DFT results

With PBEsol on r²SCAN+rVV10 geometries, we obtain for a vacuum-separated HfO2 (101) slab containing 8 cation layers and constructed from the monoclinic structure (space group P21/c) (3 H2O(ads) per side per cell, cell area 41 Å²) (remark: not checked against measurements) an E_rel w.r.t. monoclinic P21/c bulk and H2O(g) at 0 K of -13.5 meV per cation.
Calculations on an In atom (neighbours O at 2.05, 2.07, 2.14, 2.16 and 2.20 Å; nearest metal Zn at 3.04 Å; 5.11 Å from the defect) at an O vacancy with one H 2.5 Å away (charge 0; as H on metal; the missing O was bonded to 1 Ga and 2 Zn; the metals nearest to the vacant site are Ga at 1.7 Å, Zn at 1.8 Å, Zn at 2.2 Å, Ga at 3.5 Å and Zn at 3.6 Å) in amorphous InGaZnO4 of low density (5.24 g/cm³) with HSE06 on r²SCAN geometries (remark: not checked against measurements; a learned potential made the glass; this method's Ga and In couplings were 30 to 70% too small in two measured radicals; the isotropic part lacks core polarization; this form is never the stable one in HSE06) yield a ¹¹⁵In Fermi contact hyperfine coupling of 42.9 MHz, a smallest-magnitude eigenvalue of the In-115 hyperfine matrix of 39.9 MHz, a principal hyperfine parameter Aii of ¹¹⁵In (second largest in magnitude) of 40.6 MHz and a largest-magnitude principal value of the ¹¹⁵In hyperfine tensor of 48.2 MHz.
Calculations on Br loss from adsorbed ScBr3 to give ScBr2* and Br* on Al/Sc-terminated Al3Sc(111) with 16.4 atoms/nm² of predeposited Al (cell cross-section 1.16 nm^2) with RPBE//rev-vdW-DF2 (remark: the barrier may be too high, as the path starts above the reactants' lowest state) yield a transition-state energy referenced to the vapor-phase reactant of -0.91 eV and a coverage-induced shift of the transition-state energy from its clean-surface value, both relative to the gas phase of 0.31 eV.
Calculations on the gas-phase protolysis MgCp2 + HI → MgCpI + CpH with ωB97X-D3(BJ) yield a length of the newly formed Mg–I bond in the first product of 2.52 Å, a MBO(Mg–I) for the new bond in the first product of 0.99, a Hirshfeld charge of Mg in the first product of 0.50 e, a length of the newly formed H–C bond in the second product of 1.11 Å and a Mayer bond order of the new H-C bond in the second product of 0.92.
Calculations on the (110) surface of TaAl3 (I4/mmm) (D022 structure, 16.3 Å slab, relaxed in the 1×1 cell, cut between atomic planes 1.36 Å apart, with Al outermost on one side and Ta and Al on the other, on the side cut with Al outermost, for the Ta atom 1.24 Å below the outermost atom) with r2SCAN yield a z − z_bulk (z along the outward surface normal) of 0.00 Å, a magnitude of the lateral shift from the unrelaxed bulk position of 0.00 Å, a partial charge from Bader analysis of -0.85 e and a shortest tantalum-aluminum distance of 2.715 Å.
With r2SCAN, we obtain for P_Ta substitutional defect in amorphous Ta50N32O18 (averaged over sites) (remark: a learned potential made the glass) a P Bader charge of -0.38 e, an atoms-in-molecules (AIM) volume of P of 15.7 Å^3, a magnetic moment of P of 0 μ_B and a distance from P to its nearest neighbor of 1.91 Å.
Calculations on a (100) TiO2/HfO2 SL (anatase) (2 and 1 cation planes in turn, stress-free, space group Imma) with PBEsol (remark: not checked against measurements; functionals give different space groups) yield an ω_min of the optical phonons at Γ (36-atom cell, nonanalytic term excluded) of 44 cm^-1 and a highest Γ-point optical phonon frequency (36-atom cell, without LO-TO splitting) of 876 cm^-1.
Calculations on an O atom (bonded to 2 Ga and 1 Zn; 2.81 Å from the defect) at an O vacancy holding two H (charge 0; as two H on metals; the missing O was bonded to 2 Ga and 1 Zn; nearest metals Ga at 1.8 Å, Ga at 1.9 Å, Zn at 2.5 Å, Ga at 2.6 Å and Zn at 3.2 Å) in amorphous phase of In-Ga-Zn-O with 1:3:6 cation stoichiometry with r2SCAN (remark: not checked against measurements; a learned potential made the glass; with the core hole its sign may differ) yield an initial-state contribution to the O 1s binding energy shift from the average over O atoms in the defect-free film of 0.00 eV and an initial-state O 1s core-level binding energy shift relative to the same atom in the defect-free structure of 0.07 eV.
With DD-PBE0 on HSE06 geometries, we obtain for an interstitial cobalt atom in zinc-blende GaAs (charge state +1, S = 1, approximately Td symmetry) a summed spin population Σρ(As) of 0.11 electrons, a summed spin population Σρ(Co) of 1.78 electrons and a summed spin population Σρ(Ga) of 0.11 electrons.
With rev-vdW-DF2, we obtain for an ordered monolayer of the phosphonic acid C18H39O3P (R-PO(OH)2 → RPO3H* + H*, R = octadecyl, H* on a surface anion) on bare β-Ga2O3(010) (2.91 molecules per nm², 2 per cell) (remark: not checked against measurements; the uncoated surface has a lower, rebuilt form; protons moved, so the layer isn't quite the equation's product; includes a rearrangement of the surface) a ΔE_rxn per molecule (vs uncoated surface + gas, negative if favourable) of -5.13 eV and a grafting energy per unit area from the vapour onto the ungrafted surface (negative = favourable) of -14.9 eV/nm².
With PBEsol, we obtain for a single Si adatom on Pd(100) a shortest distance to an Pd atom at the most stable adsorption site of 2.24 Å, a perpendicular height over the clean surface's highest atom, in the most favorable site of 0.84 Å, a q_Bader at the most stable adsorption site of 1.28 e and an abs(ms) of the adatom from Hirshfeld partitioning, lowest-energy adsorption site of 0.00 μ_B.
With PBEsol, we obtain for the band of the symmetric S-H stretch of hydrogen-bonded SH2 bonded to Zn (one mode per cell) at the reacting site after the step S-H* + MoO2Cl2 → S-MoO2Cl* + HCl on zinc-blende ZnS(110), with one H2S for each top Zn, a third of them split into SH and H (1.2 nm² cell) (remark: the product may have lower forms) a harmonic frequency ω of 2177 cm^-1.
With LC-ωPBE-D3(BJ)/SMD//B3LYP-D4, we obtain for Ge–O bond cleavage in Ge(OH)3-OGe(OH)3 (a cluster model of GeO2) by F⁻ in aqueous solution (without additional explicit water molecules, etchant 1 mol L⁻¹, associative route) (remark: this method missed its lab check; the vibrations don't confirm a saddle; with so few waters the separated reactants lie too high, so the etchant seems too reactive) a Gibbs free energy change ΔG on going from the separated reactants to the second TS (Ge–O scission) at 25 °C of -7.5 kJ mol⁻¹.
With B3LYP-D4/C-PCM, we obtain for the first intermediate of Si-N bond cleavage by H3PO4 in the silicon nitride cluster model SiF3-NHSi(OH)3 in water (3 further explicit waters, etchant at 1 mol/L, associative path; at this point: adduct) a Si–N(leaving group) distance of 1.714 Å, a length of the new Si-O bond of 1.833 Å and a new bond–leaving group bond angle of 89 deg.
With HSE06 on r²SCAN geometries, we obtain for an O atom (bonded to 2 In and 1 Ga; 2.53 Å from the defect) at interstitial H (charge -1; as H on metal; nearest metals In at 1.7 Å, Ga at 2.7 Å, In at 2.8 Å, Ga at 2.8 Å and Ga at 3.4 Å) in amorphous In-Ga oxide (In:Ga = 1:1) (remark: such values missed their lab check; a learned potential made the glass; usually not the lowest form at this charge) a ¹⁷O quadrupolar coupling constant C_Q of 5.47 MHz.
Calculations on a 2-atom Zn cluster on monolayer h-BN (lowest form found, unreacted with the surface) with rev-vdW-DF2 (remark: the same calculation in r2SCAN+rVV10 missed its lab check) yield an energy per atom to break the cluster up completely into isolated adatoms on the surface of 0.01 eV, an E_(N−1) + E1 − EN (adsorbed clusters and isolated adatom) of 0.03 eV, a ΔE per atom relative to bulk metal of 0.97 eV and an Eb = (E_slab + n E_atom − E_cluster/slab)/n of 0.14 eV.
With PBEsol on HSE06 geometries, we obtain for gallium replacing silicon in 3C-SiC (F-43m) (3C polytype, charge 0, spin 1/2, about C3v symmetry, nucleus: C with 4 Si at 1.89 to 1.90 Å, 2.97 Å from the atom with the most spin, mean of 3 alike) a ¹³C isotropic hyperfine parameter a_iso of 4.07 MHz, a dipolar ¹³C hyperfine coupling constant T (A∥ = a_iso + 2T) of 4.46 MHz and a N↑ − N↓ in the atom's Voronoi cell of 0.041 electrons.
With HSE06 on r²SCAN geometries, we obtain for an O atom (bonded to 1 In and 2 Ga; 3.68 Å from the defect) at an O vacancy (charge 0; the missing O was bonded to 1 In and 2 Ga; nearest metals In at 1.7 Å, Ga at 1.8 Å, Ga at 2.6 Å, Ga at 3.1 Å and In at 3.8 Å) in amorphous In-Ga-Zn oxide (In:Ga:Zn = 3:2:1) (remark: such values missed their lab check; a learned potential made the glass) a ¹⁷O quadrupolar coupling constant C_Q of 5.40 MHz.
Calculations on a Zn atom (bonded to 4 O; 3.74 Å from the defect) at interstitial H (charge -1; as H on metal; nearest metals Zn at 1.7 Å, In at 1.9 Å, Zn at 2.2 Å, Zn at 3.3 Å and In at 3.5 Å) in amorphous phase of In-Ga-Zn-O with 5:1:6 cation stoichiometry with r2SCAN (remark: such values missed their lab check; a learned potential made the glass; usually not the lowest form at this charge) yield a ⁶⁷Zn quadrupole coupling constant (C_Q) of -23.0 MHz and a quadrupole asymmetry parameter η of 0.11.
Calculations on the band of the Si-O stretch of OH bonded to Hf and Si (one mode per cell) at the reacting site after the step O-H* + Hf(OMe)4 → O-Hf(OMe)3* + MeOH on (101) surface of α-cristobalite SiO2 with 4.9 Q³ silanols/nm² (supercell cross-section 1.6 nm²) with r²SCAN+rVV10 (remark: such values missed their lab check in r2SCAN+rVV10; the product may have lower forms) yield a harmonic frequency ω of 853 cm^-1 and a harmonic frequency with H replaced by D of 857 cm^-1.
With HSE06, we obtain for oxygen vacancy near the Al2SiO5/GaN(0001) interface (at 1.1 Å from interface 2 into amorphous Al2SiO5 (GaN (000-1), N face, against Al2SiO5), site bonded to 2 Al plus 1 Si) (remark: one site in one model; shallow levels aren't counted; a lower structure may be missing) a lowest-energy charge state with the Fermi level at the GaN valence band edge of 2 e and a charge state with the lowest formation energy for EF at the CBM of GaN of 0.00 e.
Calculations on the etch step Br(g) → Br (on its neighbour Ge), with none of the surface's bonds parted (the first reaction of Br• near the Ge-Ge back bond of (*Ge)GeBr3; once the site has reacted with 2 HBr) on (2×1) Ge(100) with H on every dimer atom, one each (1.28 nm^2 surface supercell) with RPBE//r²SCAN+rVV10 (remark: r2SCAN+rVV10 missed its lab check on barriers; a barrierless path may exist; a lower path may exist; another bond may react more easily; its electronic state is in doubt; semilocal DFT tends to lower or remove radicals' barriers; the etchant has already bound at the start; the saddle covers only part of the step; the saddle may be that of another motion) yield a reverse activation barrier, Ea,rev of 0.17 eV.
Calculations on the V_Pd–Cl complex in Pd2Si (P-62m) (lowest of the inequivalent Pd sites, Cl neighbours 6×Pd and 5×Si, host Si off-lattice) with PBEsol on rescaled r²SCAN geometries (remark: not checked against measurements) yield an Eb of interstitial Cl to the vacancy (no ZPE, Eb > 0 for attraction) of 1.50 eV and a zero-point-corrected vacancy binding energy E_bind of interstitial Cl (ZPE from r2SCAN, positive when binding is favorable) of 1.50 eV.
With HSE06, we obtain for Zr on In's site next to interstitial O in bixbyite In2O3 (Ia-3) (charge 0, spin 1/2, on the In site with 6 O at a mean 2.19 Å, about C1 symmetry, nucleus: O with 1 Zr at 2.01 Å, 1 O at 2.09 Å and 1 In at 2.10 Å, part of the defect and with the most spin) (remark: this charge is never the stable one) a ¹⁷O HFC principal value Aii (lowest in magnitude) of 43.8 MHz, an intermediate-magnitude principal value of the ¹⁷O hyperfine tensor of 44.2 MHz, a principal component of A(¹⁷O) with the largest absolute value of -232 MHz and a core-polarisation term of the isotropic ¹⁷O HFCC of 80.3 MHz.